Simulation summary

[MEAM (force field)] NiCoAl (110) (F-43m), 5.8 Å thin film: surface energy σ = 1.2 J/m²
[DFT (LDA)] B11 TiAg (100) (P4/nmm), 10.2 Å thin film (remark: doubtful: it includes the strain energy of another functional's geometry): surface energy σ = 2.0 J/m²
[PET-OMat-S (machine-learned potential)] MnP-type NiSi (Pnma), (001) surface, 14.1 Å film: surface energy σ = 1.8 J/m²
[DFT (r2SCAN)] TiNbRu₄Al₂ (11-20) (R-3m), 10.7 Å thin film (remark: doubtful: it includes the strain energy of another functional's geometry): surface energy σ = 2.6 J/m²
[DFT (PBE)] HfN (11-20) (P6₃mc), 8.6 Å thin film (remark: doubtful: it includes the strain energy of another functional's geometry): surface energy σ = 1.1 J/m²
[DFT (r2SCAN)] CaGa₂ (10-10) (P6₃/mmc), 3.8 Å thin film: surface energy σ = 1.1 J/m²
[PET-OMAD-S (machine-learned potential)] VTiTaC3 (I4mm), (110) surface, 4.3 Å film: surface energy σ = 1.8 J/m²
[revPBE+D3(BJ)] corundum-type In₂O₃ (0001) (R-3c), 7.3 Å thin film (remark: doubtful: it includes the strain energy of another functional's geometry): surface energy σ = 1.5 J/m²
[DFT (PBE)] Cd₂ZnS₂Se (11-20) (P3m1), 8.3 Å thin film: surface energy σ = 0.3 J/m²
[DFT (r2SCAN)] VTaC₂ (10-10) (R-3m), 3.6 Å thin film: surface energy σ = 2.9 J/m²
[DFT (LDA)] In₂Ga₂AlP₅ (11-20) (R3m), 7.9 Å thin film (remark: doubtful: it includes the strain energy of another functional's geometry): surface energy σ = 0.8 J/m²
[DFT (PBE)] W₂MoSi₆ (110) (Fmmm), 5.9 Å thin film (remark: doubtful: it includes the strain energy of another functional's geometry): surface energy σ = 2.5 J/m²